First-principles data

Within rSCAN, the rhombohedral Ge2SiC(11-20) surface (R3m) (5.3 Å thick layer) (remark: doubtful) is found to have a density of states within about 0.2 eV of the Fermi energy of 0.120 states/eV per atom.

Within PBEsol, the orthorhombic PtSi(001) surface (11.9 Å thick layer) is found to have a density of states within about 0.2 eV of the Fermi energy of 0.312 states/eV per atom.

Within PBE, the α-VSr2O4(001) surface (I4/mmm) (6.4 Å thick layer) is found to have a density of states within about 0.2 eV of the Fermi energy of 0.409 states/eV per atom, a spin polarisation near the Fermi level of 84.43 % and a largest atomic spin magnetic moment of 0.707 Bohr magnetons.

Within PBE, the orthorhombic FeTiB2(100) surface (Pmn21) (7.5 Å thick layer) (remark: not the ground state) is found to have a density of states within about 0.2 eV of the Fermi energy of 0.558 states/eV per atom, a spin polarisation near the Fermi level of -9.46 % and a largest atomic spin magnetic moment of 1.234 Bohr magnetons.

MoPt2-type VPt2 (Immm) was studied in PBEsol, where its density of states within about 0.2 eV of the Fermi energy equals 0.714 states/eV per atom and its ⟨vF⟩ equals 4.488 10⁵ m/s.

the rhombohedral Fe2S3(0001) surface (R-3c) (4.6 Å thick layer) was studied in PBEsol (remark: doubtful), where its density of states within about 0.2 eV of the Fermi energy equals 1.198 states/eV per atom.

the orthorhombic Zr2HfN3(001) surface (Immm) (9.6 Å thick layer) was studied in PBE, where its density of states within about 0.2 eV of the Fermi energy equals 0.354 states/eV per atom.

the WC-type MoN(11-20) surface (P-6m2) (7.1 Å thick layer) was studied in rev-vdW-DF2, where its density of states within about 0.2 eV of the Fermi energy equals 0.726 states/eV per atom.

the C40 NbSi2(0001) surface (P6222) (4.4 Å thick layer) was studied in LDA, where its density of states within about 0.2 eV of the Fermi energy equals 0.703 states/eV per atom.

Within PBE, the trigonal Si2CGe(11-20) surface (P3m1) (8.7 Å thick layer) is found to have a density of states within about 0.2 eV of the Fermi energy of 0.177 states/eV per atom.

the gamma''-FeN(110) surface (16.2 Å thick layer) was studied in RPBE (remark: doubtful), where its density of states within about 0.2 eV of the Fermi energy equals 0.564 states/eV per atom.

Within PBE, tetragonal Ti2Zr2HfN5 (I4/mmm) is found to have a density of states within about 0.2 eV of the Fermi energy of 0.413 states/eV per atom.

the trigonal WTiN(11-20) surface (P3m1) (6.0 Å thick layer) was studied in PBE, where its density of states within about 0.2 eV of the Fermi energy equals 0.684 states/eV per atom.

monoclinic Sn2TiSe6 (C2/m) was studied in PBE+D3(BJ), where its density of states within about 0.2 eV of the Fermi energy equals 0.295 states/eV per atom.

The (0001) surface of Mn3Sn (P63/mmc) (8.5 Å film) was studied in PW91, where its density of states within about 0.2 eV of the Fermi energy equals 0.986 states/eV per atom, its spin polarisation near the Fermi level equals -5.26 % and its largest atomic spin magnetic moment equals 2.975 Bohr magnetons.

Within optB86b-vdW, the monoclinic Zr6CN5(100) surface (C2/m) (14.7 Å thick layer) (remark: doubtful: the k-mesh, or the interpolation on it, may be too coarse) is found to have a density of states within about 0.2 eV of the Fermi energy of 0.407 states/eV per atom.

A 2D form of monoclinic ordered Ta0.5Nb0.5S2 (Cm) (2L) was studied in PBE+D3(BJ), where its density of states within about 0.2 eV of the Fermi energy equals 0.751 states/eV per atom.

hexagonal MoTaC2 (P-6m2) was studied in PBEsol, where its density of states within about 0.2 eV of the Fermi energy equals 0.513 states/eV per atom, its ⟨vF⟩ equals 3.658 10⁵ m/s, its isotropic shear modulus μ (Hill approximation) equals 190.2 GPa, its modulus of elasticity (Hill average) equals 480.3 GPa, its single-crystal elastic constant C11 equals 559.0 GPa and its single-crystal elastic constant C12 equals 228.2 GPa.

the hcp Au(0001) surface (P63/mmc) (7.2 Å thick layer) was studied in LDA, where its density of states within about 0.2 eV of the Fermi energy equals 0.326 states/eV per atom.

Within r2SCAN, γ-MoC (P-6m2) is found to have a density of states within about 0.2 eV of the Fermi energy of 0.193 states/eV per atom and a ⟨vF⟩ of 5.959 10⁵ m/s.

Within r2SCAN, the hexagonal TiS(11-20) surface (P-6m2) (11.2 Å thick layer) is found to have a density of states within about 0.2 eV of the Fermi energy of 0.592 states/eV per atom.

A 2D form of monoclinic Mo2ZrS6 (Cm) (2L) was studied in LDA, where its density of states within about 0.2 eV of the Fermi energy equals 0.588 states/eV per atom.

Within PBE, ReFe3 (P63/mmc) is found to have a density of states within about 0.2 eV of the Fermi energy of 0.989 states/eV per atom.

Within PW91, the orthorhombic CoFeB2(010) surface (Pmc21) (3.9 Å thick layer) is found to have a density of states within about 0.2 eV of the Fermi energy of 0.908 states/eV per atom, a spin polarisation near the Fermi level of -79.44 % and a largest atomic spin magnetic moment of 2.255 Bohr magnetons.

Within PBEsol, the (100) surface of orthorhombic TiNiSi (Pnma) (12.2 Å film) is found to have a density of states within about 0.2 eV of the Fermi energy of 0.575 states/eV per atom.

Within PBE, trigonal CuAl2 (P-3m1) is found to have a density of states within about 0.2 eV of the Fermi energy of 0.248 states/eV per atom and a ⟨vF⟩ of 10.10 10⁵ m/s.

Within PBEsol, orthorhombic IrTiSi2 (Pmn21) is found to have a density of states within about 0.2 eV of the Fermi energy of 0.517 states/eV per atom.

Within PBE, a film with its surfaces parallel to the (010) planes of CoFe2 (≈8-Å-thick layer, film plane {110} in the underlying cubic frame, outermost Fe exchanged for Mn) is found to have a density of states within about 0.2 eV of the Fermi energy of 1.112 states/eV per atom, a spin polarisation near the Fermi level of -17.77 % and a largest atomic spin magnetic moment of 3.342 Bohr magnetons.

Within r2SCAN, a film with its surfaces parallel to the (0001) planes of AuMg3 (thickness: approx. 8 Å) is found to have a density of states within about 0.2 eV of the Fermi energy of 0.397 states/eV per atom.

the tetragonal Ni2LaGe2(100) surface (I4/mmm) (8.3 Å thick layer) was studied in r2SCAN, where its density of states within about 0.2 eV of the Fermi energy equals 0.625 states/eV per atom.

Within PBEsol, orthorhombic AlTa (Cmmm) is found to have a density of states within about 0.2 eV of the Fermi energy of 0.358 states/eV per atom and a ⟨vF⟩ of 5.629 10⁵ m/s.

the orthorhombic Pb4PtRh(110) surface (Cmme) (10.1 Å thick layer) was studied in PBEsol, where its density of states within about 0.2 eV of the Fermi energy equals 0.706 states/eV per atom.